β-Si$_{3}$N$_{4}$(0001) with NH$_{2}$ and NH coverages of 6.0 and 6.0 nm⁻², band of the N-H stretch of hydrogen-bonded NH2 bonded to Hf and Si (one mode per cell) at the reacting site after the step N-H* + HfCl4 → N-HfCl3* + HCl, 1.5 nm² cell / DFT-PBEsol (remark: such values missed their lab check in r2SCAN+rVV10; the product may have lower forms) / harmonic wavenumber: 3163 cm^-1
clean Ru(0001), band of the symmetric stretch of H bonded to B and Ru (the higher in wavenumber of 2 such; one mode per cell) at the reacting site after the step BH3 → BH2* + H*, 1.0 nm² cell / r2SCAN+rVV10 (remark: such values missed their lab check in r2SCAN+rVV10; the product may have lower forms) / harmonic wavenumber: 1890 cm^-1 / vibrational wavenumber in the harmonic approximation with hydrogen exchanged for deuterium: 1397 cm^-1
(101) surface of α-cristobalite SiO$_{2}$ with 4.9 Q³ silanols/nm², band of the symmetric Si-C stretch of CH3 bonded to Si (mixed with the symmetric Si-O stretch of O bonded to two Si; one mode per cell) at the reacting site before the step O-SiMe3* + InMe3 → O-InMe2* + SiMe4 (earlier: SiMe3(NMe2) binds at O-H and loses NMe2 as HNMe2), 1.6 nm² cell / r2SCAN+rVV10 (remark: such values missed their lab check in r2SCAN+rVV10; less sure, as it couples to atoms that were held) / harmonic wavenumber: 600 cm^-1 / vibrational wavenumber in the harmonic approximation with hydrogen exchanged for deuterium: 545 cm^-1